First-principles data

## interstitial H near the interface of Al2O3 on As-terminated GaAs(001), 3.5 Å into the amorphous Al2O3 from interface 2, the lower As-terminated (001) face of GaAs against Al2O3, bonded to 1 O at charge +1, bonded to 1 Al at charge -1
hybrid DFT (HSE06) results
remark: one site in one model; its depth differs with its charge; this method missed its lab check
transition level above valence band of GaAs (+1/-1): 0.25 eV
transition level below conduction band of GaAs (+1/-1): 1.00 eV
transition level above valence band of amorphous Al2O3 (+1/-1): 3.94 eV
transition level below conduction band of amorphous Al2O3 (+1/-1): 1.50 eV